Calculated properties

carbon substituting for oxygen near the interface of amorphous SiO<sub>2</sub> on amorphous InGaZnO<sub>4</sub> (5.4 Å from interface 1 on the amorphous InGaZnO<sub>4</sub> side) was studied in TASK (remark: one site in one model; includes a wider rearrangement of the stack; a lower state of another sort isn't counted; an unsure charge correction; its depth differs with its charge; the same calculation in HSE06 missed its lab check), where its E<sub>t</sub> − E<sub>v</sub> (+6/+4), a-InGaZnO<sub>4</sub> equals 1.32 eV.
Within HSE06, magnesium substituting for gallium near the interface of amorphous Al<sub>2</sub>O<sub>3</sub> on amorphous InGaZnO<sub>4</sub> (interface 2, depth 0.2 Å into a-InGaZnO<sub>4</sub>, 5 oxygen neighbors) (remark: one site in one model; a metastable level; the glass itself may hold the carrier; involves a charge at which the stack's own anions bond to each other; this method missed its lab check) is found to have an E<sub>t</sub> − E<sub>v</sub> (+1/0), a-InGaZnO<sub>4</sub> of 1.88 eV, a separation between the amorphous InGaZnO<sub>4</sub> conduction-band edge and the +1/0 trap level, E<sub>C</sub> − E<sub>t</sub> of 0.74 eV, an E<sub>t</sub> − E<sub>v</sub> (+1/0), a-Al<sub>2</sub>O<sub>3</sub> of 1.75 eV and a separation between the amorphous Al<sub>2</sub>O<sub>3</sub> conduction-band edge and the +1/0 trap level, E<sub>C</sub> − E<sub>t</sub> of 3.69 eV.